Calculated properties

SnSb2Te4 (R-3m), V substituting for Sb, 1 in 8 | GGA-PBEsol (remark: doubtful) | net spin magnetization integrated over the cell 2.001 Bohr magnetons
orthorhombic BaCaZnS3 (No. 63), V_Zn^{0}, cell size N_atoms = 36 | GGA-PBEsol (remark: doubtful: the moment doesn't fit the electron count, so bands are partly filled on this k-mesh) | net spin magnetization integrated over the cell 1.001 Bohr magnetons | maximum atom-resolved spin moment 0.225 Bohr magnetons